Calculated properties

TaN (P-62m), (10-10) surface, 12.0 Å film / DFT (PBEsol) / mean nearest-neighbour (NN) spacing 2.073 angstrom / vertical distance between the film's topmost and bottommost nuclei 10.12 angstrom / separation of the closest pair of atoms 2.035 angstrom
2H-I2Pb, sheet, layer count 1 / r2SCAN+D3(BJ) / mean nearest-neighbour (NN) spacing 3.246 angstrom / thickness between the outermost atoms 3.765 angstrom / cell parameter a 4.581 angstrom
lanthanum hafnium oxide La4Hf3O12 (R-3) / DFT (PBE) / harmonic mean of the directional hole effective masses 1.121 m0
lanthanum yttrium oxide La3YO6 (P3m1), point defect N_O (site 3 of 6), 1/18 substitution / SevenNet-0 (machine-learned potential) / substitution energy E_sub 4.8 eV
Al2AsP(11-20) surface (R3m), 3.9 Å thick layer / hybrid DFT (HSE06) / IP 6.3 eV
In3AsSb2 (Cm), neutral As vacancy, under +2.25% of biaxial strain in the (001) plane, 30-atom cell, from the pure elements / DFT (PBEsol) (remark: doubtful) / energy of formation 2.2 eV
strontium gallium aluminum arsenide SrGaAl2As (P3m1), (11-20) surface plane, 4.2 Å thick layer / DFT (r2SCAN) / mean nearest-neighbour (NN) spacing 2.622 angstrom / vertical distance between the film's topmost and bottommost nuclei 2.816 angstrom / separation of the closest pair of atoms 2.459 angstrom
BiSbSeTe2 (R3m), sheet, 1 layer / PBE0@PBE (remark: doubtful) / IP 5.6 eV